First-principles data

Compound & Symmetry & Case & Method & Result \\
\hline
Ti6CoPt & I4/mmm & - & MACE-MPA-0 (machine-learned potential) & volume 15.9 Å³ per atom \\
Pb2SnZnTe4 & P4/mmm, tetragonal & under 4 GPa pressure & mBEEF & computed band gap 0.00 eV \\